{"formula": "surface step Mo(CH3)Cl4* + H* → MoCl4* + CH4* on the (111) face of molybdenum", "xc": "harmonic transition-state theory on rev-vdW-DF2", "remark": "this method missed its lab check on barriers; the path may rise further; only an estimate, as no saddle converged; further bonds break past the saddle", "log10 of the site-normalized backward rate constant in s⁻¹ at unit coverages, 300 °C": 13.1}
{"formula": "Al(CH3)2ClF(a) → Al(CH3)2Cl(a) + F(a) on RuAl(110)-Al/Ru", "xc": "harmonic transition-state theory on rev-vdW-DF2", "remark": "this method missed its lab check on barriers; only an estimate, as no saddle converged", "log10 of the site-normalized backward rate constant in s⁻¹ at unit coverages, 300 °C": 7.5}
{"formula": "Cl transfer to the surface (SiHCl3* → SiHCl2* + Cl*) on the Si-terminated (112) slab of tetragonal MoSi2 with a preadsorbed I layer of 5.6 atoms nm⁻²", "case": "1.24 nm² cell", "xc": "harmonic transition-state theory on RPBE//rev-vdW-DF2", "remark": "the surface itself rearranges; the layer rearranges into a higher form than its reference, and a lower one may exist; the barrier may be too high, as the path starts above the reactants' lowest state; the search may have missed a lower arrangement of the layer", "log10 of the site-normalized backward rate constant in s⁻¹ at unit coverages, 300 °C": 6.3}
{"formula": "ALD surface step CH3CH2OH* + F* → CH3CH2O* + HF* on Rh(111) with 9.9 nm⁻² of preadsorbed F", "case": "1.01 nm² cell", "xc": "harmonic transition-state theory on RPBE//rev-vdW-DF2", "remark": "an adsorbed state may be short-lived", "log10 of the site-normalized backward rate constant in s⁻¹ at unit coverages, 300 °C": 5.6}
{"formula": "H transfer to the surface (Si2H6* → SiH3SiH2* + H*) on the Si-terminated (112) slab of tetragonal WSi2 with a preadsorbed O layer of 12.9 atoms nm⁻²", "case": "1.24 nm² cell", "xc": "harmonic transition-state theory on RPBE//rev-vdW-DF2", "remark": "the surface itself rearranges; may include a further rebuilding of the surface", "log10 of the site-normalized backward rate constant in s⁻¹ at unit coverages, 300 °C": 1.1, "base-10 logarithm of the reaction probability per incident gas molecule at 300 °C, if not blocked by the layer": -17.2}
{"formula": "surface reaction SiH3F_ads → SiH2F_ads + H_ads on NiSi(010) terminated by both Ni and Si atoms (axis convention b < a < c)", "xc": "harmonic transition-state theory on r2SCAN+rVV10//rev-vdW-DF2", "remark": "the same calculation in rev-vdW-DF2 missed its lab check on barriers; a bond is so stretched that an adsorbate may be little more than its pieces; the barrier may be too low, as DFT didn't follow the whole path", "log10 of the site-normalized backward rate constant in s⁻¹ at unit coverages, 300 °C": 4.1}
{"formula": "CH3CH(CH2)CH3(ads) → CH3C(CH2)CH3(ads) + H(ads) on Al3Ta(110) (Al termination, Al precoverage 17.2 nm⁻²)", "case": "1.4 nm² cell", "xc": "harmonic transition-state theory on rev-vdW-DF2", "remark": "this method missed its lab check on clean surfaces' barriers", "log10 of the site-normalized backward rate constant in s⁻¹ at unit coverages, 300 °C": 7.9}
{"formula": "reaction Si3H8* + Cl* → SiH3SiH2SiH2* + HCl* on Ru/Si-terminated CsCl-type RuSi(110) precovered with 7.2 Cl per nm²", "case": "0.97 nm² cell", "xc": "harmonic transition-state theory on r2SCAN+rVV10//rev-vdW-DF2", "remark": "the same calculation in rev-vdW-DF2 missed its lab check on clean surfaces' barriers; an adsorbed state may be short-lived; the surface itself rearranges; the layer rearranges into a higher form than its reference, and a lower one may exist; the barrier may be too high, as the path starts above the reactants' lowest state; the barrier may be too low, as DFT didn't follow the whole path", "log10 of the site-normalized backward rate constant in s⁻¹ at unit coverages, 300 °C": -0.4}
{"formula": "reaction Ru(cymene)* → Ru(cyclo[C(C(CH3)2)CHCHC(CH3)CHCH])* + H* on Ru(10-11)", "case": "cymene: p-cymene", "xc": "harmonic transition-state theory on optB88-vdW//rev-vdW-DF2", "remark": "the same calculation in rev-vdW-DF2 missed its lab check on barriers; an adsorbate's ring lies on the surface, and has nearly left its metal", "log10 of the site-normalized backward rate constant in s⁻¹ at unit coverages, 300 °C": 1.4}
{"formula": "reaction Cu(hfac)(cod)* → Cu(CF3C(O)CC(CF3)O)(cod)* + H* on Al/Cu-terminated η2-CuAl(001) (axes b < c < a)", "case": "cod: 1,5-cyclooctadiene, hfac: hexafluoroacetylacetonate", "xc": "harmonic transition-state theory on r2SCAN+rVV10//rev-vdW-DF2", "remark": "the same calculation in rev-vdW-DF2 missed its lab check on barriers; it probably has a faster way to split", "log10 of the site-normalized backward rate constant in s⁻¹ at unit coverages, 300 °C": -0.3, "base-10 logarithm of the reactive sticking coefficient at 300 °C": 0.0}
{"formula": "reaction Ir(cod)(Cp)* + O* → Ir(cyclo[CCHCHCHCH])(cod)* + OH* on Ir(111)", "case": "cod: 1,5-cyclooctadiene", "xc": "harmonic transition-state theory on optB88-vdW//rev-vdW-DF2", "remark": "the same calculation in rev-vdW-DF2 missed its lab check on barriers; an adsorbate's ring lies on the surface, and has nearly left its metal; a lower path, on which other bonds change too, may exist; only an estimate, as no saddle converged", "log10 of the site-normalized backward rate constant in s⁻¹ at unit coverages, 300 °C": -12.5}
{"formula": "Langmuir–Hinshelwood step Zn(C2H5)* + WOF4* → Zn(C2H5)F* + WOF3* on W(110)", "xc": "harmonic transition-state theory on r2SCAN+rVV10//rev-vdW-DF2", "remark": "the same calculation in rev-vdW-DF2 missed its lab check on barriers; an adsorbate has partly split; a lower path, on which other bonds change too, may exist; only an estimate, as no saddle converged", "log10 of the site-normalized backward rate constant in s⁻¹ at unit coverages, 300 °C": -2.4}